DFT results

DD-PBE0 on HSE06 geometries run on zincblende boron nitride, Ti_{B} center, charge -1, spin 1, about Td symmetry, nucleus: B with 4 N at 1.56 to 1.57 Å, 3.61 Å from the atom with the most spin, mean of 6 alike finished: isotropic hyperfine parameter a for ¹¹B = 0.13 MHz, ¹¹B anisotropic hyperfine constant b (A∥ = a + 2b) = 0.55 MHz, nuclear quadrupole coupling constant of ¹¹B = -0.19 MHz, integrated spin magnetization in the atom's Voronoi volume = 0.001 electrons
rev-vdW-DF2 run on bare Rh(111), ordered monolayer of the amine C8H19N (R-NH2 → RNH2*, R = octyl), 4.6 molecules per nm², 2 per cell (remark: this kind of calculation missed its lab check; such tilts were far too large) finished: mean tilt angle θ of the tails relative to the surface normal = 37.5 degrees
r2SCAN+rVV10 run on borophosphosilicate glass (Si₂₈B₆P₄O₇₅, B:P:Si = 3:2:14), reaction P=O + H2 → P(H)-OH of one molecule with one P=O bond, at one 1.46 Å bond picked as typical, with the attacked P bonded to 4 O, and the double bond's O to 1 P, at the transition state (remark: the glass is a bond-switching model) finished: imaginary frequency ν‡ with the rest of the glass network frozen = 1529 cm^-1, distance from the attacked P to the double bond's O = 1.54 Å, d(P–H) between the attacked atom and the attacking atom from the molecule = 1.79 Å, distance between the molecule's attacking and transferred hydrogen atoms = 1.08 Å, distance between the O of the double bond and the transferred H = 1.22 Å
r2SCAN+rVV10 run on clean β-Si₃N₄(10-10) surface, etch step CCl4(g) → CCl3 (near the surface, with no covalent bond to it) + Cl (on 1 Si), with the surface's N-Si and N-Si parted (CCl4 breaking its C-Cl bond), periodic slab with a lateral area of 1.32 nm² (remark: a lower product lies off this path) finished: change in outward dipole moment per cell from the initial surface to the adsorbed products = 0.03 e Å
PBEsol on rescaled r2SCAN geometries run on TaN [Fm-3m], free-standing 0.66 nm thick (100) film, 3 atomic layers, 300 K, current along [011] (remark: not checked against measurements) finished: ballistic Landauer conductance per width = 15.2 G₀/nm, area-specific ballistic conductance G_bal/A = 1.80 ×10¹⁵ S/m², specific ballistic conductance (G/A) divided by its bulk value = 1.08, conductivity ratio σ/σ_bulk assuming equal, constant relaxation times = 0.773
r2SCAN+rVV10 run on t-HfO₂:Ho (P42/nmc) with 6.25% Ho on the cation sublattice and 1.56% charge-compensating V_O on the O sublattice, stress-free, Hf₃₀Ho₂O₆₃ SQS supercell, one configuration finished: Bader charge of Ho (average) = 2.22 e, Bader charge of Hf (average) = 2.74 e, Bader charge of O (average) = -1.37 e
PBE0-D3(BJ) on r2SCAN+rVV10 geometries run on non-crystalline TiO₂, one triplet O2 molecule, guest in the most stable position of one cell, its centre 1.99 Å from the nearest atom of the empty glass, nearest guest–host pair O–O at 2.39 Å (remark: not checked against measurements; a learned potential made the glass; the search can miss sites where the gas takes an electron or reacts) finished: dissolution energy (referenced to the free gas, negative if favorable) = 1.02 eV
LDA on r2SCAN+rVV10 geometries run on short-circuited TiN(111)/wz-Al₀.₆₇Sc₀.₃₃N(0001)/TiN(111) heterostructure with each electrode terminated by its Ti plane, 8 cation planes thick, ordered alloy with zigzag chains of the rarer cation, rock-salt TiN strained to fit the film, single domain, with 1/3 O added for each outermost cation at its top interface (remark: not checked against measurements; the electrode is strained by up to 5.6%; an interface reacted; sensitive to spin; carriers spilled into the film in r2SCAN+rVV10, so barriers and fields reflect a pinned band edge, not the interface) finished: ΦBn(P↑) − ΦBn(P↓), averaged over both interfaces = 0.26 eV
r2SCAN run on hexagonal La2O3 [P-3m1], Si on La's site next to Y on La's site, charge +1, C1 but nearly Cs symmetry, local vibrational mode: the 2nd highest of 4 (remark: its lab check passed, but had no case like this) finished: Δω_harm (²⁸Si→³⁰Si at defect Si) = -13.1 cm^-1
r2SCAN + harmonic transition-state theory run on Si dangling bond back-bonded to three Si atoms near the HfO₂/Si(001) interface, 0.7 Å into the Si from interface 2, the lower (001) face of Si against HfO2, total charge 0, reaction: Si• + H2O → Si-OH + H (remark: one path at one site in one model; the bonds that change differ from those named; the released atom ends up bonded, not free; only one step of a longer route, starting from an intermediate; only H's modes are counted; no tunnelling; not checked against measurements) finished: ratio of reverse rate constants for H and D, kr(H)/kr(D), at 125 °C = 3.2, ratio of reverse rate constants for H and D, kr(H)/kr(D), at 400 °C = 2.0
HSE06 on r2SCAN geometries run on amorphous Ga-Zn oxide (Ga:Zn = 2:1), Zn atom (bonded to 5 O; to 4 O without the defect; 2.36 Å from the defect) at interstitial H (charge +1; as a hydroxyl; nearest metals Zn at 2.4 Å, Ga at 2.4 Å, Ga at 2.5 Å, Zn at 2.6 Å and Ga at 2.7 Å) (remark: such values missed their lab check; a learned potential made the glass) finished: ⁶⁷Zn NMR quadrupolar coupling parameter C_Q = -14.9 MHz
RPBE on rescaled r2SCAN geometries run on V2AlC [P63/mmc], N trapped at a vacancy of Al (remark: not checked against measurements) finished: log10 of the vacancy concentration per host atom required to trap 50% of the N at 100 °C = -5.0, log10 of the vacancy concentration per host atom required to trap 50% of the N at 400 °C = -3.4, log10 of the vacancy concentration per host atom required to trap 50% of the N at 800 °C = -2.6
ωB97M-V//ωB97X-D3(BJ) run on gas-phase ligand exchange Ni(EtCp)2 + Al(CH3)3 → Ni(EtCp)(CH3) + Al(EtCp)(CH3)2 (remark: not checked against measurements) finished: enthalpy of reaction at 298 K = 106.9 kJ mol⁻¹, Gibbs free energy change for the reaction at 100 °C and 1 bar = 99.7 kJ mol⁻¹, Gibbs free energy change for the reaction at 200 °C and 1 bar = 97.3 kJ mol⁻¹, Gibbs free energy change for the reaction at 300 °C and 1 bar = 94.9 kJ mol⁻¹, Gibbs free energy change for the reaction at 400 °C and 1 bar = 92.5 kJ mol⁻¹
HSE06 run on α-quartz SiO2 [P3221], Au on Si's site, in its lowest form at each charge (remark: the supercell may bias an open shell's anisotropy; depends on the cell's size; not checked against measurements) finished: Fermi level above EV at which the stable charge state changes between +1 and 0, for a hydrostatic volume change of -1.5% = 0.779 eV, Fermi level above EV at which the stable charge state changes between +1 and 0, for a hydrostatic volume change of +1.5% = 0.708 eV, thermodynamic transition level ε(+1/0) relative to the valence band maximum under -2% biaxial strain in the (001) plane = 0.829 eV, thermodynamic transition level ε(+1/0) relative to the valence band maximum under +2% biaxial strain in the (001) plane = 0.662 eV, (+1/0) charge transition level above the VBM at -1% strain under uniaxial stress along [100], most favorable defect orientation = 0.750 eV, (+1/0) charge transition level above the VBM at +1% strain under uniaxial stress along [100], most favorable defect orientation = 0.706 eV
r2SCAN run on amorphous phase of In-Ga-Zn-O with 1:1:2 cation stoichiometry, O atom (bonded to 2 In, 1 Ga and 1 Zn; 3.22 Å from the defect) at an O vacancy (charge +2; the missing O was bonded to 1 Ga and 3 Zn; nearest metals Zn at 1.7 Å, Zn at 2.4 Å, Ga at 2.4 Å, Zn at 3.0 Å and Ga at 3.3 Å) (remark: such values missed their lab check; a learned potential made the glass; includes a lasting rearrangement of the glass; the sign means little, as η is near 1) finished: ¹⁷O quadrupole coupling constant (C_Q) = 1.90 MHz, EFG asymmetry parameter η = 0.90
r2SCAN+rVV10//rev-vdW-DF2 run on SiH₂Cl₂* → SiHCl₂* + H* on Co/Si-terminated CoSi(100) with 4.3 preadsorbed PF₃ per nm², simulation cell of 1.17 nm² in the surface plane (remark: the same calculation in rev-vdW-DF2 missed its lab check on clean surfaces' barriers; the slab's lower magnetic state isn't used) finished: Ea from the adsorbed reactant = 0.10 eV, transition-state energy relative to the separately adsorbed products = 0.20 eV, energy of the activated complex relative to the reactant in the gas phase = -1.05 eV, ΔΔE_TS (covered − clean, each vs. gas phase) = 0.49 eV